Relaxed structures from a DFT study of Ca on Al's site at the intrinsic stacking fault on (111) in AlN (F-43m)

They can include metastable forms, forms that only their symmetry keeps from distorting, and reference structures, such as a clean host or a free molecule. Many lattices were held, and may come from another functional. Learned potentials proposed many of the starting structures, and made any amorphous part.

A periodic cell with the fault and a point defect at one site (131 Al, 1 Ca and 132 N atoms, charge -1), relaxed in r2SCAN:
264
Lattice="9.2651 -5.3492 0 0 10.6984 0 0 0 27.6933" pbc="T T T"
Al 4.634 -2.672 0.016
Al 7.723 -2.674 0.016
Al 0.001 0.001 0.016
Al 3.09 0.002 0.018
Al 6.179 0.001 0.016
Al 1.546 2.676 0.018
Al 4.633 2.676 0.018
Al 7.722 2.675 0.016
Al 0.002 5.35 0.016
Al 3.09 5.352 0.016
Al 6.177 5.35 0.016
Al 1.545 8.026 0.016
N 4.634 -2.673 1.907
N 7.722 -2.674 1.907
N 0 0 1.907
N 3.089 0.001 1.909
N 6.178 0 1.907
N 1.545 2.675 1.909
N 4.633 2.675 1.909
N 7.721 2.675 1.907
N 0.001 5.35 1.907
N 6.177 5.35 1.907
N 3.089 5.351 1.907
N 1.545 8.025 1.907
Al 6.178 -3.565 2.534
Al 1.545 -0.89 2.535
Al 4.634 -0.89 2.535
Al 7.722 -0.891 2.535
Al 0.001 1.784 2.535
Al 3.089 1.784 2.537
Al 6.177 1.784 2.535
Al 1.545 4.458 2.535
Al 4.633 4.458 2.535
Al 7.721 4.458 2.535
Al 0.001 7.133 2.534
Al 3.089 7.134 2.535
N 6.177 -3.566 4.423
N 1.545 -0.891 4.424
N 4.633 -0.891 4.424
N 7.722 -0.892 4.424
N 0.001 1.783 4.424
N 3.089 1.783 4.425
N 6.177 1.783 4.424
N 1.545 4.457 4.424
N 4.632 4.457 4.424
N 7.721 4.457 4.424
N 0 7.132 4.423
N 3.089 7.133 4.424
Al 7.721 -4.458 5.054
Al 3.089 -1.782 5.056
Al 6.177 -1.783 5.054
Al 1.545 0.891 5.056
Al 4.633 0.891 5.056
Al 7.721 0.892 5.054
Al 0.001 3.565 5.056
Al 3.089 3.566 5.056
Al 6.176 3.565 5.056
Al 1.544 6.24 5.054
Al 4.633 6.24 5.054
Al 0 8.915 5.054
N 7.722 -4.457 6.938
N 3.088 -1.783 6.941
N 6.175 -1.784 6.938
N 1.544 0.891 6.941
N 4.632 0.891 6.941
N 7.72 0.892 6.938
N 0.001 3.564 6.941
N 3.088 3.565 6.941
N 6.175 3.564 6.941
N 1.544 6.238 6.938
N 4.633 6.238 6.938
N 0.002 8.915 6.938
Al 7.719 -2.674 7.572
Al 3.088 0.002 7.578
Al 6.177 -0.001 7.573
Al 9.262 0 7.572
Al 1.547 2.672 7.578
Al 4.63 2.672 7.578
Al 7.723 2.675 7.572
Al 3.088 5.348 7.573
Al 6.179 5.349 7.572
Al 1.545 8.02 7.572
Al 4.632 8.02 7.572
Al 0 10.697 7.573
N 7.715 -2.671 9.453
N 3.088 0.002 9.463
N 6.176 -0.001 9.455
N 9.258 0 9.453
N 1.547 2.671 9.463
N 4.629 2.671 9.463
N 7.726 2.678 9.453
N 3.088 5.347 9.455
N 6.184 5.35 9.453
N 1.546 8.014 9.453
N 4.631 8.014 9.453
N 0.001 10.697 9.455
Al 9.257 -3.563 10.085
Al 4.632 -0.902 10.085
Al 7.718 -0.892 10.101
Al 3.088 1.781 10.124
Al 6.184 1.786 10.085
Al 1.536 4.46 10.085
Al 4.64 4.46 10.085
Al 7.724 4.458 10.101
Al 0 7.131 10.097
Al 3.088 7.127 10.101
Al 6.177 7.131 10.097
Al 1.544 9.796 10.085
N 9.242 -3.557 11.955
N 4.635 -0.919 11.955
N 7.718 -0.892 11.989
N 3.088 1.781 12.032
N 6.2 1.792 11.955
N 1.523 4.47 11.955
N 4.654 4.47 11.955
N 7.724 4.457 11.989
N 0 7.13 11.978
N 3.088 7.126 11.989
N 6.177 7.13 11.978
N 1.542 9.779 11.955
Al 3.088 -1.781 12.617
Al 6.179 -1.79 12.626
Al 1.495 0.861 12.596
Al 4.682 0.861 12.596
Al 7.726 0.89 12.626
Al 0.003 3.562 12.617
Al 3.088 3.621 12.596
Al 6.173 3.562 12.617
Al 9.263 3.559 12.626
Al 1.541 6.243 12.626
Al 4.636 6.243 12.626
Al 7.716 6.239 12.626
N 1.285 0.74 14.397
N 4.892 0.74 14.397
N 3.089 3.863 14.397
N 3.089 -1.767 14.508
N 6.218 -1.825 14.508
N 7.777 0.875 14.508
N 9.225 3.524 14.508
N 0.016 3.555 14.508
N 6.162 3.555 14.508
N 7.666 6.224 14.508
N 1.53 6.294 14.508
N 4.648 6.294 14.508
Al 9.216 -3.597 15.114
Al 4.683 -0.921 15.114
Al 7.735 -0.901 15.119
Ca 3.089 1.781 15.083
Al 6.226 1.751 15.114
Al 7.708 4.448 15.12
Al 1.545 4.513 15.114
Al 4.632 4.513 15.114
Al 0 7.131 15.139
Al 3.089 7.146 15.119
Al 6.177 7.13 15.139
Al 1.495 9.777 15.114
N 6.178 -3.567 17.03
N 9.263 -3.575 17.018
N 4.641 -0.891 17.018
N 7.728 -0.897 17.015
N 6.18 1.774 17.018
N 1.55 4.463 17.018
N 4.628 4.463 17.018
N 7.715 4.453 17.015
N 0.001 7.131 17.03
N 3.089 7.138 17.015
N 1.537 9.807 17.018
N 3.089 1.782 17.295
Al 3.089 -1.773 17.62
Al 6.183 -1.783 17.631
Al 7.723 0.885 17.631
Al 0.011 3.559 17.62
Al 6.168 3.559 17.62
Al 9.261 3.567 17.631
Al 1.549 6.243 17.631
Al 4.629 6.243 17.631
Al 7.721 6.234 17.631
Al 1.54 0.887 17.688
Al 4.638 0.887 17.688
Al 3.089 3.571 17.688
N 3.089 -1.776 19.529
N 6.186 -1.785 19.535
N 7.727 0.884 19.535
N 0.008 3.562 19.529
N 6.171 3.562 19.529
N 9.258 3.564 19.535
N 1.548 6.248 19.535
N 4.631 6.248 19.535
N 7.717 6.234 19.535
N 1.52 0.876 19.59
N 4.659 0.876 19.59
N 3.089 3.595 19.59
Al 4.635 -2.667 20.147
Al 7.728 -2.68 20.147
Al 7.716 2.669 20.147
Al 0.009 5.346 20.147
Al 6.17 5.346 20.147
Al 1.544 8.031 20.147
Al 3.089 0.003 20.167
Al 6.194 -0.01 20.174
Al 1.549 2.672 20.167
Al 4.63 2.672 20.167
Al 9.25 5.34 20.174
Al 3.09 5.367 20.174
N 4.635 -2.67 22.051
N 7.726 -2.677 22.051
N 3.09 -0.001 22.069
N 6.189 -0.006 22.071
N 1.544 2.676 22.069
N 4.635 2.676 22.069
N 7.719 2.672 22.051
N 0.006 5.348 22.051
N 6.174 5.348 22.051
N 9.256 5.343 22.071
N 3.09 5.362 22.071
N 1.545 8.029 22.051
Al 6.178 -3.566 22.667
Al 1.543 -0.89 22.678
Al 4.637 -0.89 22.678
Al 7.731 -0.896 22.677
Al 0.001 1.78 22.678
Al 3.09 1.784 22.682
Al 6.179 1.78 22.678
Al 1.548 4.46 22.678
Al 4.631 4.46 22.678
Al 7.714 4.453 22.677
Al 0.001 7.133 22.667
Al 3.09 7.143 22.677
N 6.178 -3.565 24.567
N 1.544 -0.891 24.575
N 4.636 -0.891 24.576
N 7.727 -0.893 24.574
N 0.001 1.783 24.575
N 3.09 1.784 24.579
N 6.179 1.783 24.576
N 1.546 4.46 24.575
N 4.633 4.46 24.576
N 7.718 4.456 24.574
N 0.001 7.133 24.567
N 3.09 7.139 24.574
Al 7.721 -4.458 25.191
Al 3.09 -1.779 25.195
Al 6.18 -1.783 25.191
Al 1.545 0.892 25.195
Al 4.635 0.892 25.195
Al 7.724 0.891 25.191
Al 0.004 3.566 25.195
Al 3.09 3.568 25.195
Al 6.176 3.566 25.195
Al 1.546 6.244 25.191
Al 4.634 6.244 25.191
Al -0.001 8.916 25.191
N 7.721 -4.457 27.085
N 3.09 -1.78 27.088
N 6.179 -1.782 27.085
N 1.545 0.893 27.088
N 4.634 0.893 27.088
N 7.723 0.892 27.085
N 0.003 3.567 27.088
N 3.09 3.568 27.088
N 6.177 3.567 27.088
N 1.546 6.243 27.085
N 4.634 6.243 27.085
N 0 8.916 27.085

A periodic cell with the fault and a point defect at one site (131 Al, 1 Ca and 132 N atoms, charge -1), relaxed in r2SCAN:
264
Lattice="9.2651 -5.3492 0 0 10.6984 0 0 0 27.6933" pbc="T T T"
Al 4.633 -2.673 0.013
Al 7.721 -2.672 0.013
Al 0.001 0.002 0.012
Al 3.089 0.002 0.012
Al 6.177 0.002 0.013
Al 1.545 2.676 0.012
Al 4.634 2.677 0.013
Al 7.722 2.676 0.013
Al 0 5.351 0.013
Al 3.089 5.351 0.013
Al 6.177 5.352 0.013
Al 1.545 8.025 0.013
N 4.634 -2.673 1.903
N 7.722 -2.672 1.903
N 0.002 0.002 1.9
N 3.09 0.002 1.9
N 6.178 0.002 1.903
N 1.546 2.676 1.9
N 4.635 2.677 1.903
N 7.723 2.676 1.903
N 0.001 5.351 1.903
N 3.09 5.351 1.903
N 6.178 5.352 1.903
N 1.546 8.025 1.903
Al 6.178 -3.564 2.535
Al 1.546 -0.89 2.532
Al 4.633 -0.889 2.531
Al 7.722 -0.889 2.535
Al 0.002 1.785 2.532
Al 3.09 1.785 2.532
Al 6.179 1.785 2.535
Al 1.546 4.458 2.531
Al 4.635 4.46 2.535
Al 7.724 4.46 2.531
Al 0.001 7.133 2.535
Al 3.09 7.133 2.535
N 6.178 -3.564 4.422
N 1.547 -0.891 4.418
N 4.632 -0.889 4.415
N 7.722 -0.889 4.422
N 0.002 1.784 4.417
N 3.091 1.784 4.417
N 6.181 1.785 4.422
N 1.547 4.455 4.415
N 4.637 4.46 4.422
N 7.726 4.46 4.415
N 0.003 7.132 4.422
N 3.091 7.132 4.422
Al 7.724 -4.457 5.053
Al 3.091 -1.782 5.053
Al 6.174 -1.779 5.053
Al 1.547 0.893 5.052
Al 4.635 0.893 5.053
Al 7.723 0.893 5.062
Al 0.003 3.567 5.053
Al 3.091 3.567 5.053
Al 6.185 3.57 5.053
Al 1.547 6.235 5.053
Al 4.635 6.242 5.062
Al 0.003 8.917 5.053
N 7.725 -4.455 6.935
N 3.088 -1.783 6.936
N 6.166 -1.775 6.933
N 1.547 0.891 6.934
N 4.634 0.894 6.936
N 7.724 0.892 6.95
N 0.001 3.564 6.935
N 3.093 3.564 6.935
N 6.193 3.574 6.933
N 1.547 6.225 6.933
N 4.636 6.241 6.95
N 0.005 8.915 6.935
Al 4.629 -2.671 7.583
Al 7.71 -2.667 7.559
Al 0.005 0.001 7.575
Al 3.089 0.001 7.575
Al 6.173 0.004 7.583
Al 1.547 2.672 7.575
Al 4.649 2.682 7.559
Al 7.73 2.678 7.584
Al 0.003 5.342 7.584
Al 3.091 5.342 7.583
Al 6.186 5.353 7.584
Al 1.547 8.008 7.559
N 7.685 -2.654 9.422
N 4.673 2.696 9.422
N 1.547 7.979 9.422
N 0.008 0.002 9.457
N 3.085 0.002 9.457
N 6.166 0.01 9.471
N 1.546 2.667 9.457
N 7.739 2.679 9.472
N -0.001 5.332 9.471
N 3.094 5.332 9.471
N 6.192 5.359 9.472
N 4.619 8.029 9.471
Al 6.17 -3.553 10.105
Al 9.226 -3.544 10.073
Al 4.619 -0.884 10.112
Al 7.706 -0.891 10.105
Al 3.131 1.806 10.072
Al 6.188 1.796 10.105
Al 1.546 4.439 10.112
Al 4.651 4.458 10.105
Al 7.739 4.466 10.112
Al 0.01 7.116 10.105
Al 3.083 7.116 10.105
Al 1.546 9.759 10.072
N 9.033 -3.433 11.889
N 3.323 1.916 11.889
N 1.545 9.535 11.889
N 4.618 -0.884 12.007
N 7.678 -0.859 11.996
N 9.258 1.726 11.996
N 6.229 1.802 11.996
N 1.545 4.437 12.007
N 4.677 4.49 11.996
N 7.738 4.465 12.007
N 3.098 7.075 11.996
N 6.126 7.151 11.996
Al 7.678 -4.427 12.608
Al 6.16 -1.775 12.625
Al 9.216 -1.763 12.608
Al 4.678 0.923 12.608
Al 7.722 0.89 12.63
Al 3.14 3.586 12.608
Al 6.195 3.574 12.625
Al 1.545 6.219 12.625
Al 4.634 6.239 12.63
Al 0.008 8.859 12.608
Al 3.083 8.859 12.608
Ca 1.545 0.89 12.661
N 7.72 -4.452 14.514
N 6.171 -1.781 14.518
N 9.258 -1.788 14.513
N 4.633 0.898 14.514
N 7.721 0.89 14.521
N 3.096 3.561 14.514
N 6.183 3.568 14.518
N 1.544 6.232 14.518
N 4.633 6.239 14.521
N 0.007 8.909 14.514
N 3.082 8.909 14.514
N 1.544 0.889 14.873
Al 6.175 -3.565 15.128
Al 4.622 -0.887 15.121
Al 7.718 -0.893 15.128
Al 6.179 1.784 15.128
Al 1.544 4.443 15.121
Al 4.636 4.456 15.128
Al 7.732 4.462 15.122
Al 0.001 7.127 15.128
Al 3.087 7.127 15.128
Al 9.247 -3.557 15.198
Al 3.107 1.792 15.198
Al 1.544 9.784 15.199
N 4.627 -0.891 17.021
N 7.715 -0.888 17.02
N 6.182 1.783 17.02
N 9.262 1.775 17.02
N 1.543 4.451 17.021
N 4.636 4.461 17.02
N 7.724 4.458 17.021
N 3.089 7.124 17.02
N 6.169 7.132 17.02
N 9.224 -3.545 17.079
N 3.128 1.805 17.079
N 1.543 9.758 17.079
Al 6.174 -1.784 17.626
Al 9.257 -1.773 17.648
Al 1.543 0.89 17.57
Al 4.646 0.89 17.648
Al 7.72 0.89 17.628
Al 3.095 3.576 17.648
Al 6.178 3.566 17.626
Al 9.257 3.552 17.648
Al 1.543 6.237 17.626
Al 4.632 6.239 17.629
Al 7.706 6.239 17.648
Al 3.094 8.901 17.648
N 6.178 -1.785 19.529
N 9.263 -1.775 19.543
N 1.543 0.891 19.512
N 4.639 0.886 19.543
N 7.719 0.891 19.531
N 3.087 3.574 19.543
N 6.172 3.564 19.529
N 9.256 3.56 19.543
N 1.543 6.243 19.529
N 4.631 6.24 19.531
N 7.711 6.236 19.543
N 3.094 8.91 19.543
Al 0.003 0.002 20.142
Al 3.082 0.002 20.142
Al 1.543 2.668 20.142
Al 4.636 -2.677 20.154
Al 7.721 -2.676 20.151
Al 6.179 -0.004 20.154
Al 4.629 2.673 20.151
Al 7.714 2.672 20.154
Al 6.171 5.345 20.154
Al 0 5.354 20.154
Al 3.085 5.354 20.154
Al 1.542 8.025 20.151
N 7.72 -2.674 22.05
N -0.001 0.001 22.046
N 3.086 0.001 22.046
N 1.543 2.674 22.045
N 4.631 2.675 22.05
N 1.543 8.024 22.05
N 4.633 -2.675 22.051
N 6.177 -0.001 22.051
N 9.264 0.003 22.051
N 7.717 2.674 22.052
N 6.173 5.348 22.052
N 3.087 5.352 22.052
Al 6.177 -3.567 22.671
Al 1.543 -0.89 22.667
Al 4.63 -0.891 22.668
Al 7.721 -0.892 22.671
Al 0 1.783 22.667
Al 3.086 1.783 22.667
Al 6.174 1.782 22.671
Al 9.263 1.785 22.671
Al 1.543 4.457 22.668
Al 4.63 4.457 22.671
Al 7.721 4.459 22.668
Al 3.087 7.134 22.671
N 6.176 -3.565 24.566
N 1.543 -0.89 24.563
N 4.631 -0.89 24.564
N 7.72 -0.89 24.566
N -0.001 1.784 24.563
N 3.088 1.784 24.563
N 6.176 1.784 24.566
N 1.543 4.458 24.564
N 4.631 4.459 24.566
N 7.721 4.459 24.564
N -0.001 7.134 24.566
N 3.088 7.134 24.566
Al 7.721 -4.456 25.188
Al 3.087 -1.781 25.188
Al 6.176 -1.782 25.188
Al 1.544 0.893 25.186
Al 4.631 0.893 25.188
Al 7.72 0.893 25.188
Al -0.001 3.567 25.188
Al 3.088 3.567 25.188
Al 6.176 3.568 25.188
Al 1.543 6.242 25.188
Al 4.632 6.242 25.189
Al 0 8.917 25.188
N 7.721 -4.455 27.08
N 3.088 -1.781 27.08
N 6.177 -1.781 27.08
N 1.545 0.893 27.078
N 4.633 0.894 27.08
N 7.721 0.894 27.08
N 0 3.568 27.08
N 3.089 3.568 27.08
N 6.178 3.569 27.08
N 1.545 6.242 27.08
N 4.633 6.243 27.08
N 0.001 8.917 27.08

A periodic cell with the fault and a point defect at one site (131 Al, 1 Ca and 132 N atoms, charge -1), relaxed in r2SCAN:
264
Lattice="9.2651 -5.3492 0 0 10.6984 0 0 0 27.6933" pbc="T T T"
Al 4.635 -2.676 0.018
Al 7.724 -2.677 0.021
Al 3.089 -0.002 0.022
Al 6.179 -0.003 0.018
Al 1.545 2.674 0.022
Al 4.63 2.672 0.021
Al 7.719 2.673 0.018
Al 0.001 5.35 0.018
Al 3.088 5.35 0.018
Al 6.176 5.346 0.018
Al 1.545 8.026 0.021
Al 0 10.697 0.022
N 4.634 -2.676 1.913
N 7.722 -2.676 1.916
N 3.089 -0.001 1.917
N 6.178 -0.002 1.913
N 1.544 2.674 1.917
N 4.632 2.673 1.916
N 7.72 2.673 1.913
N 0 5.349 1.913
N 3.088 5.349 1.913
N 6.176 5.347 1.913
N 1.544 8.024 1.916
N 0 10.697 1.917
Al 1.544 -0.892 2.54
Al 4.634 -0.893 2.538
Al 7.722 -0.893 2.537
Al 0.001 1.782 2.54
Al 3.088 1.782 2.54
Al 6.176 1.781 2.537
Al 1.544 4.458 2.538
Al 4.632 4.456 2.537
Al 7.72 4.456 2.538
Al 0 7.132 2.537
Al 3.089 7.132 2.537
Al 6.177 7.131 2.537
N 6.177 -3.568 4.429
N 1.544 -0.892 4.431
N 4.633 -0.893 4.43
N 7.722 -0.893 4.429
N 0.001 1.782 4.431
N 3.088 1.782 4.431
N 6.177 1.782 4.429
N 1.544 4.457 4.43
N 4.632 4.457 4.429
N 7.72 4.457 4.43
N 0 7.132 4.429
N 3.089 7.132 4.429
Al 7.721 -4.459 5.057
Al 3.089 -1.783 5.057
Al 6.178 -1.785 5.056
Al 1.544 0.891 5.059
Al 4.633 0.89 5.057
Al 7.721 0.891 5.055
Al 0.001 3.565 5.057
Al 3.088 3.565 5.057
Al 6.176 3.565 5.056
Al 1.544 6.241 5.056
Al 4.633 6.24 5.055
Al 0 8.915 5.057
N 7.722 -4.459 6.945
N 3.089 -1.783 6.945
N 6.179 -1.785 6.944
N 1.545 0.891 6.947
N 4.632 0.89 6.945
N 7.721 0.891 6.941
N 0.001 3.565 6.945
N 3.088 3.565 6.945
N 6.176 3.564 6.944
N 1.544 6.242 6.944
N 4.633 6.24 6.942
N 0 8.915 6.945
Al 4.633 -2.676 7.572
Al 7.723 -2.676 7.576
Al 0.001 -0.001 7.578
Al 3.088 -0.001 7.578
Al 6.178 -0.001 7.572
Al 1.545 2.673 7.578
Al 4.631 2.673 7.576
Al 7.721 2.673 7.572
Al 0 5.349 7.572
Al 3.089 5.349 7.572
Al 6.176 5.348 7.572
Al 1.544 8.025 7.576
N 7.724 -2.677 9.463
N 0.001 0 9.464
N 3.088 0 9.464
N 6.178 0 9.456
N 1.545 2.673 9.464
N 4.631 2.672 9.463
N 7.722 2.673 9.456
N 0 5.349 9.456
N 3.09 5.349 9.456
N 6.177 5.349 9.456
N 1.545 8.026 9.463
N 4.633 8.022 9.456
Al 6.176 -3.566 10.092
Al 1.545 -0.889 10.103
Al 4.636 -0.894 10.089
Al 7.72 -0.892 10.092
Al 0.003 1.781 10.104
Al 3.087 1.781 10.103
Al 6.178 1.783 10.092
Al 1.545 4.46 10.089
Al 4.634 4.458 10.092
Al 7.719 4.456 10.089
Al 0 7.13 10.092
Al 3.089 7.13 10.092
N 6.174 -3.565 11.973
N 1.545 -0.889 11.991
N 4.639 -0.895 11.968
N 7.718 -0.89 11.973
N 0.003 1.781 11.991
N 3.086 1.781 11.991
N 6.181 1.785 11.973
N 1.545 4.463 11.968
N 4.637 4.459 11.973
N 7.716 4.454 11.968
N 0.001 7.128 11.973
N 3.089 7.128 11.973
Al 3.098 -1.789 12.606
Al 6.179 -1.785 12.619
Al 4.642 0.886 12.606
Al 7.721 0.891 12.617
Al 0.001 3.576 12.606
Al 3.089 3.576 12.606
Al 6.175 3.564 12.619
Al 9.257 3.56 12.606
Al 1.545 6.243 12.619
Al 4.633 6.24 12.617
Al 7.713 6.235 12.606
Al 1.545 0.891 12.652
N 6.182 -1.787 14.498
N 4.657 0.879 14.468
N 7.722 0.891 14.489
N -0.001 3.592 14.468
N 3.09 3.592 14.468
N 6.172 3.563 14.498
N 9.243 3.551 14.468
N 1.545 6.246 14.498
N 4.633 6.24 14.489
N 7.698 6.228 14.468
N 3.112 8.901 14.468
N 1.545 0.891 14.55
Al 9.216 -3.538 15.101
Al 4.633 -0.892 15.118
Al 7.72 -0.887 15.129
Al 3.139 1.811 15.101
Al 6.183 1.781 15.129
Al 9.262 1.779 15.129
Al 1.545 4.456 15.118
Al 4.634 4.462 15.129
Al 7.722 4.458 15.118
Al 3.093 7.128 15.129
Al 6.172 7.13 15.129
Al 1.545 9.748 15.101
N 9.007 -3.417 16.906
N 3.348 1.932 16.906
N 1.545 9.507 16.906
N 4.623 -0.886 17.006
N 7.684 -0.852 17.01
N 9.25 1.729 17.01
N 6.231 1.796 17.01
N 1.545 4.446 17.006
N 4.671 4.497 17.01
N 7.732 4.463 17.006
N 3.105 7.079 17.01
N 6.123 7.145 17.01
Al 6.168 -1.778 17.621
Al 9.222 -1.751 17.615
Ca 1.545 0.891 17.597
Al 4.684 0.913 17.615
Al 7.721 0.891 17.641
Al 9.259 3.511 17.615
Al 3.133 3.599 17.615
Al 6.186 3.571 17.621
Al 1.545 6.23 17.621
Al 4.633 6.24 17.641
Al 7.671 6.262 17.615
Al 3.096 8.861 17.615
N 3.097 -1.783 19.53
N 6.182 -1.786 19.526
N 4.636 0.884 19.53
N 7.722 0.891 19.541
N 0.005 3.572 19.529
N 3.084 3.572 19.53
N 6.172 3.563 19.526
N 9.258 3.567 19.53
N 1.545 6.246 19.526
N 4.633 6.24 19.542
N 7.719 6.233 19.53
N 1.545 0.891 19.817
Al 7.73 -2.68 20.143
Al 4.625 2.669 20.143
Al 1.545 8.033 20.143
Al 4.638 -2.673 20.153
Al 3.094 -0.004 20.207
Al 6.178 -0.005 20.153
Al 1.545 2.68 20.206
Al 7.717 2.676 20.153
Al 6.177 5.344 20.153
Al 9.26 5.345 20.206
Al 0.004 5.352 20.153
Al 3.085 5.351 20.153
N 4.642 -2.677 22.056
N 7.727 -2.679 22.05
N 3.115 -0.016 22.11
N 6.183 -0.007 22.056
N 1.545 2.704 22.11
N 4.627 2.67 22.051
N 7.713 2.672 22.056
N 6.172 5.342 22.056
N 9.239 5.333 22.11
N 0.003 5.357 22.056
N 3.086 5.357 22.056
N 1.545 8.03 22.05
Al 1.545 -0.888 22.686
Al 4.649 -0.902 22.694
Al 7.729 -0.895 22.67
Al 0.004 1.78 22.686
Al 3.085 1.78 22.686
Al 6.171 1.777 22.67
Al 7.706 4.448 22.693
Al 1.545 4.475 22.693
Al 4.626 4.454 22.67
Al -0.001 7.139 22.67
Al 3.09 7.139 22.67
Al 6.183 7.126 22.67
N 4.644 -0.899 24.59
N 7.726 -0.894 24.572
N -0.001 1.783 24.588
N 3.09 1.783 24.588
N 6.174 1.779 24.572
N 1.545 4.469 24.59
N 4.629 4.455 24.572
N 7.711 4.45 24.59
N -0.001 7.136 24.572
N 3.09 7.136 24.572
N 6.181 7.128 24.572
N 1.545 9.805 24.588
Al 3.092 -1.782 25.197
Al 6.186 -1.789 25.197
Al 1.545 0.89 25.2
Al 4.633 0.887 25.197
Al 7.721 0.891 25.189
Al 0.003 3.567 25.197
Al 3.086 3.567 25.197
Al 6.169 3.56 25.197
Al 9.263 3.567 25.197
Al 1.545 6.249 25.197
Al 4.633 6.24 25.189
Al 7.722 6.236 25.197
N 3.09 -1.784 27.095
N 6.182 -1.787 27.093
N 1.545 0.89 27.098
N 4.634 0.889 27.095
N 7.721 0.89 27.088
N 0.001 3.566 27.095
N 3.088 3.566 27.095
N 6.173 3.562 27.093
N 9.264 3.565 27.095
N 1.545 6.245 27.093
N 4.633 6.239 27.088
N 7.721 6.238 27.095
